crystal  space group  case  method  enthalpy of formation [eV atom⁻¹]
CsPbO(CO$_3$)  Cm  -  DFT-r2SCAN  -1.50
LuTaN$_3$  Pbam  -  DFT-r2SCAN  -1.39
ThPdSn  Pnma  -  DFT-r2SCAN  -0.86
Zr$_2$SnS$_6$  P$\bar{3}$m1  -  r2SCAN+rVV10  -1.37
Li$_2$NiO$_2$  P$\bar{3}$m1  -  DFT-r2SCAN  -1.65
Na6PdI8  I4/mmm  NM calculation  r2SCAN+rVV10  -1.19
Heusler Ni$_2$ZrGa  -  -  DFT-r2SCAN  -0.54
BaRh$_2$Ge$_2$  I4/mmm  -  DFT-PBE  -0.75